Calculated properties

crystal	symmetry	functional	minimum distance from W to any other atom [Å]
strontium tungstate	P2/c	DFT (PBEsol)	1.791